DFT-HSE06 gives C$_8$H$_{28}$Cu$_2$N$_{12}$O$_6$S$_6$ [P$\bar{1}$] a theoretical direct band gap of 3.29 eV and a theoretical band gap with SOC of 3.28 eV.

DFT-r2SCAN gives La8CoIrPt2 [P2/m] an average QTAIM charge of La of 1.09 e, an average QTAIM charge of Co of -1.90 e, an average QTAIM charge of Ir of -2.38 e and an average QTAIM charge of Pt of -2.21 e.

DFT-r2SCAN gives Pt$_8$MgY$_3$ [R3m] a color coordinate L* of 81, an a* (CIELAB colour) of -6, a CIE b* of -1 and a chroma C* of 6.

r2SCAN+U gives Na2Ni(CO3)(SO4) [P21/m] a Ni 3d orbital occupancy per atom of 8.2, an occupied Ni 3d band centre relative to the VBM of -3.03 eV, a C 2p orbital occupancy per atom of 1.4, an occupied C 2p band centre relative to the VBM of -5.97 eV, a S 3p orbital occupancy per atom of 1.2 and an occupied S 3p band centre relative to the VBM of -7.58 eV.